Computed values

GFN1-xTB (tight binding) run on Al6P5As (P3m1) finished: lowest zone-centre optic mode frequency (negative when imaginary) = 46.95 cm^-1
SevenNet-l3i5+D3(BJ) (machine-learned potential) run on LuGa2AlO6 (R3) finished: formation energy from the elements = -2.64 eV/atom
DFT-PBE run on Ni4In7Sb (R3m), +2.4% biaxial strain in (0001), no Poisson relaxation finished: density of states within about 0.4 eV of the Fermi energy = 0.488 states/eV per atom, strain energy per atom = 10.92 meV/atom, ⟨σ_∥⟩ (tension positive) = 3.628 GPa
DFT-r2SCAN run on SrCaTa2O6 (I-42m), (110) biaxial strain, ε = +3% finished: density of states within about 0.2 eV of the Fermi energy = 0.275 states/eV per atom, strain energy per atom = 30.45 meV/atom, ⟨σ_∥⟩ (tension positive) = 11.94 GPa
rSCAN run on Sn2AlTaO6 (P4/mmm) finished: orientationally averaged effective hole mass (harmonic average) = 0.382 mₑ
SevenNet-l3i5 (machine-learned potential) run on La2CF (R-3m) (remark: without LO-TO splitting) finished: highest phonon wavenumber at q = 0 (without LO–TO splitting) = 339 cm^-1
PBE+D3(BJ) run on SbScSe2Te (R3m) finished: density = 5.729 g/cm^3, average nearest-neighbor distance = 2.791 Å, cell length a = 3.984 Å, cell parameter along the c axis = 28.62 Å, ⟨d_NN⟩ (Sc site, 6-fold coordination) = 2.816 Å
DFT-PBEsol run on Ba2ZrSnO6 (P4/mmm), (001) biaxial strain, ε = -1.2% finished: cell length a = 4.116 Å, cell parameter along the c axis = 8.318 Å, density = 6.843 g/cm^3, average nearest-neighbor distance = 2.228 Å, shortest Sn–X distance (X in the first shell) = 2.058 Å, maximum first-shell bond length around tin = 2.061 Å
DFT-PBE run on λ-Ta2O5 (Pbam), at 10 GPa (remark: doubtful: it includes the strain energy of another functional's geometry) finished: enthalpy relative to the I4/mmm phase = -480.6 meV/atom
rev-vdW-DF2 run on TiSiCSn (Pmm2) finished: density = 4.940 g/cm^3, average nearest-neighbor distance = 2.145 Å, cell length a = 3.042 Å, unit-cell edge length b = 3.187 Å, cell parameter along the c axis = 7.166 Å, ⟨d_NN⟩ (Ti site, 6-fold coordination) = 2.867 Å
DFT-r2SCAN run on Hg4Sn2S5Te (P3m1), 1 GPa finished: relative volume change = -1.452 %
GFN1-xTB (tight binding) run on GeSi3 (C2/m), -1.5% [100] uniaxial strain finished: atomic volume = 22.3 Å³ per atom